DFT results

r2SCAN+rVV10 predicts that the calcium indium telluride CaIn2Te4 (I4/m) has an average atomic basin volume of calcium from Bader analysis of 18.1 Å3, an average atomic basin volume of indium from Bader analysis of 22.0 Å3 and an average atomic basin volume of tellurium from Bader analysis of 47.3 Å3.